DFT results

| Compound | Space group | System | Functional | Remark | Result |
|---|---|---|---|---|---|
| Pt2AgGa2 | P4/mbm | (100) surface, 11.1 Å film | r2SCAN+SOC | - | workfunction 4.9 eV |
| VMo5 (100) | Cmmm | 6.6 Å film | r2SCAN | - | workfunction 4.8 eV |
| RhPt4Al5 (110) | P4/m | 19.1 Å film | PBEsol | - | workfunction 4.5 eV |
| ordered Ba0.5Ca0.5Au | P4/mmm | - | r2SCAN | - | enthalpy of formation -0.8 eV atom⁻¹ |
| H2MnOCl2 (100) | Pnma | 4.4 Å film | PBEsol+U | - | E_vac − E_CBM 2.0 eV |
| Ba2GaAsO | P-1 | neutral Ga_i defect, 30-atom cell | HSE06 | - | calculated maximum bandgap in the neighbourhood of the Fermi energy 0.488 eV; calculated HOMO-LUMO gap 0.000 eV |
| Mn3CuO4 | Fmmm | - | HSE06 | - | enthalpy of formation -1.3 eV atom⁻¹ |
| rubidium (001) | I4/mmm | 21.3 Å film | HISS | doubtful: it includes the strain energy of another functional's geometry | surface energy σ 0.1 J/m^2 |
| V3CrPt4 | I4/mmm | - | PBEsol | doubtful | net magnetization 0.1 μB per atom |
| BiSb11Te12 | Pm | close pair | PET-MAD-S 1.6+D3(BJ) (machine-learned potential) | - | energy of the pair relative to the two isolated defects 0.010 eV |
| Mg8LaSb6 (10-11) | R-3 | 13.3 Å film | r2SCAN | - | mean density of states in a window of roughly ±0.2 eV centred on EF 0.343 states/eV per atom |
| TaRuCoZn | F-43m | (110) surface, 16.9 Å film | r2SCAN+rVV10 | - | surface energy σ 3.0 J/m^2 |
| pyrochlore calcium pyroniobate | - | Fe_Nb defect, 1 in 8 | r2SCAN | - | length of lattice vector a 10.36 Å; mean distance between the dopant and its 6 nearest neighbours 1.851 Å; relative change in volume per atom -2.267 % |
| Sr3Ag2Zn2P4 | P-3m1 | Sb substituting for P (3-fold site), 1 in 12 | r2SCAN | doubtful | mean density of states in a window of roughly ±0.4 eV centred on EF 0.096 states/eV per atom |
| HfTaS3Se | Pm | two-dimensional (2D) nanosheet, 2 layers | optB88-vdW | doubtful | workfunction 5.4 eV |
| EuFCl | P4/nmm | - | r2SCAN | - | maximum local spin moment 6.848 Bohr magnetons |